Compound & Case & Theory & Remark & Result \\
\hline
hydroxylated monoclinic HfO2(-111), with 2.3 terminal OH and 2.3 bridging OH per nm² & tetrakis(ethylmethylamido)hafnium adsorbed, 1.31 nm² cell & transition-state theory on optB88-vdW//r2SCAN+rVV10 & not checked against measurements & activation energy for molecular desorption from the Arrhenius equation at 250 °C 2.06 eV; decadic logarithm of the molecular desorption rate constant in s⁻¹ at 150 °C 0.7; decadic logarithm of the molecular desorption rate constant in s⁻¹ at 250 °C 5.4; decadic logarithm of the molecular desorption rate constant in s⁻¹ at 350 °C 8.5; decadic logarithm of the molecular desorption rate constant in s⁻¹ at 450 °C 10.8 \\
α-cristobalite SiO$_{2}$(101) surface with 4.9 NH$_{2}$ groups per nm² & tricarbonyl(trimethylenemethane)ruthenium adsorbed, 1.63 nm² surface unit cell & transition-state theory on ωB97M-V//r2SCAN+rVV10 & not checked against measurements; the slab has a lower form; the surface is metastable, as it has a lower form & activation energy for molecular desorption from the Arrhenius equation at 250 °C 0.48 eV; decadic logarithm of the molecular desorption rate constant in s⁻¹ at 150 °C 11.1; decadic logarithm of the molecular desorption rate constant in s⁻¹ at 250 °C 12.3; decadic logarithm of the molecular desorption rate constant in s⁻¹ at 350 °C 13.0 \\